Simulation summary

Ge2 Sb1 Sc1 Te5 (P3m1, no. 156), lithium on the germanium site (LiGe) (site 1 of 2), 25% Li doping
functional: rVV10
lattice parameter a: 4.247 Å
cell length c: 17.33 Å
mean dopant–neighbour distance over the 6 closest atoms: 3.004 Å
per-atom volume change ΔV/V$_{0}$: -1.482 %